## cubic CuLi3 [Pm-3m, cubic]
PBEsol results
electronic density of states near the Fermi level (within about 0.2 eV): 0.368 states/eV per atom
G_H: 12.38 GPa
VRH Young's modulus: 32.37 GPa
second-order elastic constant C11: 35.35 GPa
second-order elastic constant C12: 24.33 GPa
second-order elastic constant C44: 21.09 GPa

## B2NAs [R3m]
PBEsol results
electronic density of states near the Fermi level (within about 0.2 eV): 0.037 states/eV per atom

## TiAl [P4/nmm]
WC results
electronic density of states near the Fermi level (within about 0.2 eV): 0.928 states/eV per atom
average electron speed at the Fermi level: 2.650 10⁵ m/s

## CrZrCN [R3m]
r2SCAN results
remark: not the ground state
electronic density of states near the Fermi level (within about 0.2 eV): 0.254 states/eV per atom
average electron speed at the Fermi level: 4.081 10⁵ m/s
spin polarisation near the Fermi level: 52.93 %
maximum local spin moment: 2.728 μB

## CuC2N2S2, isolated sheet
LDA results
electronic density of states near the Fermi level (within about 0.2 eV): 0.229 states/eV per atom

## monoclinic Ni3PdSi4 [Pm, monoclinic], +2% (001) biaxial strain
LDA results
electronic density of states near the Fermi level (within about 0.2 eV): 0.258 states/eV per atom
strain energy: 8.150 meV/atom
direction-averaged in-plane stress σ_ip (positive for tension): 5.332 GPa

## MoSb [P-6m2]
PBEsol results
electronic density of states near the Fermi level (within about 0.2 eV): 0.509 states/eV per atom
average electron speed at the Fermi level: 5.024 10⁵ m/s

## hexagonal PtMoSe4 [P-6m2, hexagonal]
rev-vdW-DF2 results
electronic density of states near the Fermi level (within about 0.2 eV): 0.559 states/eV per atom

## trigonal Ga2Ag2SSe3 [P3m1, trigonal]
PBE+D3(BJ) results
electronic density of states near the Fermi level (within about 0.2 eV): 0.520 states/eV per atom

## cubic Al2NiW [Fm-3m, cubic], in the unit cell of NbNiAl2
LDA results
electronic density of states near the Fermi level (within about 0.2 eV): 0.822 states/eV per atom
average electron speed at the Fermi level: 3.677 10⁵ m/s
maximum local spin moment: 0.000 μB

## tetragonal Mg2MnLa [P4/mmm, tetragonal]
PBEsol results
electronic density of states near the Fermi level (within about 0.2 eV): 1.025 states/eV per atom
average electron speed at the Fermi level: 3.311 10⁵ m/s
spin polarisation near the Fermi level: -12.96 %
maximum local spin moment: 3.523 μB

## orthorhombic Zn4AgMn3 [Cmmm, orthorhombic], in the unit cell of Mn3CuZn4
LDA results
electronic density of states near the Fermi level (within about 0.2 eV): 0.711 states/eV per atom
spin polarisation near the Fermi level: -35.56 %
maximum local spin moment: 2.506 μB